Computed values

* ordered WNbSi3.5Ge0.5 (I4mm, No. 107): HSE06 hybrid DFT atomic volume 14.1 A^3/atom
* InGaZnO4 (R3m), -3% uniaxial strain along [11-20]: r2SCAN meta-GGA atomic volume 11.5 A^3/atom
* Au2GeSe2Te (Imm2, No. 44): r2SCAN+SOC atomic volume 26.9 A^3/atom
* MgZn2S3 (Cmc21): PET-OMat-S (machine-learned potential) atomic volume 21.1 A^3/atom